Computed values

derived from HSE06, and from the study of self-trapping (r2SCAN, with the carrier's self-interaction removed), with any spin-orbit correction predicts that Na2Sr4(O2)5 in P21/c has a calculated energy gap, corrected for any spin-orbit coupling, minus the depth of the self-trapped hole (STH) state measured from the VBM of 1.91 eV.
r²SCAN gives Pd3Cu21Ag2Au10 in No. 123 a net magnetization of 0.00 μ_B/atom.
r2SCAN+rVV10 gives La2Th in No. 191 a bulk modulus B_0 of 35 GPa.
r²SCAN predicts that the (110) YNi4Si surface in No. 65 has a r2SCAN molecular adsorption energy of N2 of -1.90 eV.